MoSi2-type U2Mo | GGA-PBE | cell volume per atom 19.0 Å^3/atom
Ti2CuAlB5 (space group Cmcm) | r²SCAN | cell volume per atom 9.1 Å^3/atom
K5Co3O8 (space group I-4) | r²SCAN+U | cell volume per atom 17.4 Å^3/atom
CaY3Se3 (space group Pm-3m) | r²SCAN | cell volume per atom 26.8 Å^3/atom